At the EV93 level, the (110) surface of Pt3Ni (space group Pmmm) (4.4 Å film) shows a density of states within about 0.2 eV of the Fermi level of 1.626 states/eV per atom and a largest spin moment on one atom of 0.929 μB. According to HSE06 hybrid DFT, a (100)-oriented CuCa2O3 surface (space group Immm) (9.7 Å slab) has a density of states within about 0.2 eV of the Fermi level of 0.176 states/eV per atom. According to r2SCAN+SOC, a (101)-oriented WTi4Ge3 surface (space group I4/mcm) (11.3 Å slab) has a density of states within about 0.2 eV of the Fermi level of 0.799 states/eV per atom. At the r2SCAN meta-GGA level, a (11-20)-oriented Zr4AsN2S surface (space group P-6m2) (8.4 Å slab) shows a density of states within about 0.2 eV of the Fermi level of 0.468 states/eV per atom. According to DFT (PBEsol), a (110)-oriented GaCoMnNb surface (space group F-43m) (10.4 Å slab) has a density of states within about 0.2 eV of the Fermi level of 0.647 states/eV per atom, a spin polarisation near the Fermi level of -26.73 % and a largest spin moment on one atom of 3.107 μB. According to DFT (PBEsol), the (11-20) surface of Y2CuAs2 (space group P63/mmc) (8.1 Å film) has a density of states within about 0.2 eV of the Fermi level of 0.569 states/eV per atom. At the HSE06 hybrid DFT level, a (110)-oriented ordered MgIn0.75Ga0.25 surface (space group P4/mmm) (11.3 Å slab) (remark: doubtful) shows a density of states within about 0.2 eV of the Fermi level of 0.448 states/eV per atom. At the rev-vdW-DF2 level, a freestanding sheet of InSb2Te4 (space group R-3m) (1L nanosheet) (remark: doubtful) shows a density of states within about 0.2 eV of the Fermi level of 0.542 states/eV per atom. According to rev-vdW-DF2, a (10-11)-oriented Cd2Th surface (space group P6/mmm) (15.9 Å slab) (remark: doubtful) has a density of states within about 0.2 eV of the Fermi level of 0.750 states/eV per atom. At the r2SCAN meta-GGA level, a (110)-oriented slab of AgAuHf (thickness: approx. 8 Å) shows a density of states within about 0.2 eV of the Fermi level of 0.535 states/eV per atom. At the HSE06 hybrid DFT level, ZnCuMg6 (space group I4/mmm) shows a density of states within about 0.2 eV of the Fermi level of 0.323 states/eV per atom. According to DFT-LDA, a freestanding sheet of CuO2 (space group R-3m) (2-layer) has a density of states within about 0.2 eV of the Fermi level of 1.202 states/eV per atom.